Within PET-OMat-S (machine-learned potential), Pb4SnTe5 in I4/mmm is found to have an energy of formation of -0.39 eV/atom.
The (100) surface plane of CrBO₄ in I-4 (slab thickness = 4.6 Å) was studied in PBEsol+DMFT, where its largest lasting moment of a d shell in the paramagnet equals 1.005 μB, its largest instantaneous moment of a d shell equals 1.810 μB and its mass enhancement of the quasiparticles equals 3.385.
Within PBEsol+U, the (010) surface plane of Na₂Li₂NpO₅ in Cm (slab thickness = 6.7 Å) (remark: doubtful: it includes the strain energy of another functional's geometry) is found to have a surface energy of 0.51 J/m2.
Within GGA-PBEsol, the (100) surface of PrCoGe in P4/nmm (6.1 Å film) is found to have a surface energy of 1.26 J/m2.
Within r2SCAN+rVV10, the neutral Ca_Lu defect in CaLu₂O₄ in Fd-3m (28 atoms per supercell) is found to have a net spin moment of the cell of 1 μB and a largest spin moment on one atom of 0.086 μB.
CGeSi₃ in Imm2 was studied in GGA-PBEsol, where its volume equals 15.9 Å³/atom.
Within r²SCAN, the P_O defect (6-fold site) in SrCu₂O₃ in Cmmm (1 in every 18 substituted) is found to have a density of states within about 0.4 eV of the Fermi level of 0.313 states/eV per atom.
The (001) surface of Hf2CrN3 in Immm (4.6 Å film) was studied in GGA-PBEsol, where its surface energy equals 3.16 J/m2.
HfTiTa₂Ge₂ in I4mm was studied in MS2, where its computed band gap equals 0.00 eV.
Within TM, the (11-20) surface of FrNbF6 in R-3 (8.1 Å film) (remark: doubtful: it includes the strain energy of another functional's geometry) is found to have a surface energy of 0.12 J/m2.
Within PBEsol+D3, the Cu_Zn defect in MgCdZn₂S₄ in I-42m (1 in every 8 substituted) (remark: doubtful: the moment doesn't fit the electron count, so bands are partly filled on this k-mesh) is found to have a net spin moment of the cell of 0.782 μB and a largest spin moment on one atom of 0.259 μB.
The (101) surface plane of BaMg₂Bi₂ in I4/mmm (slab thickness = 13.2 Å) was studied in GGA-PBEsol, where its ionization energy equals 4.31 eV.
Within PET-OMat-S (machine-learned potential), CaLa2Ag5Au in Amm2 is found to have a shear modulus (Hill average) of 13.39 GPa, a Young's modulus (Hill average) of 36.76 GPa, a highest zone-centre vibration of the computed cell of 161.2 cm⁻¹, an energy of mixing from CaLa2Ag6 and CaLa2Au6 in the P6/mmm structure of -12.86 meV/atom, a Poisson's ratio (Hill average) of 0.373 and a longitudinal speed of sound in a polycrystal of 2.903 km/s.
CrMnRh₆ in P4/mmm was studied in GGA-PBEsol, where its computed band gap equals 0.00 eV.
The (100) surface plane of B₂NP in P-4m2 (slab thickness = 7.2 Å) was studied in PBEsol+D3(BJ) (remark: doubtful: it includes the strain energy of another functional's geometry), where its surface energy equals 2.05 J/m2.
Within HSE, Ba2AgIn2 in C2/m is found to have a density of states within about 0.4 eV of the Fermi level of 0.462 states/eV per atom.
Within GGA-PBEsol, Ca8Mg2Rh in C2/m is found to have a density of states within about 0.4 eV of the Fermi level of 0.934 states/eV per atom, a shear modulus (Hill average) of 10.60 GPa, a Young's modulus (Hill average) of 27.72 GPa, a Poisson's ratio (Hill average) of 0.307, a longitudinal speed of sound in a polycrystal of 4.165 km/s and a transverse speed of sound in a polycrystal of 2.198 km/s.
ZrPdSn in Pnma was studied in vdW-DF3-opt2 (remark: doubtful: it includes the strain energy of another functional's geometry), where its energy of formation equals -0.70 eV/atom.
The (100) surface of Sn5SSe4 in I4/mmm (4.2 Å film) was studied in DFT-LDA, where its ionization energy equals 5.04 eV.
The (001) surface of TaPt3Ni in C2/c (8.9 Å film) was studied in EAM (force field), where its surface energy equals 2.00 J/m2.
Within r²SCAN, the (001) surface of TaPt2 in Cmcm (4.7 Å film) is found to have a density of states within about 0.2 eV of the Fermi level of 0.647 states/eV per atom.
The (110) surface of Ti2WAl in P4/mmm (11.4 Å film) was studied in optB88-vdW, where its work function equals 4.79 eV.
Within mBEEF, a neutral H interstitial in Zr6CoSe2 in P31m (27-atom cell) is found to have a density of states within about 0.4 eV of the Fermi level of 0.632 states/eV per atom.
A (110) surface slab of HfFeRhAl (ca. 9 Å thick) was studied in GGA-PBEsol, where its net moment equals 0.18 μB/atom.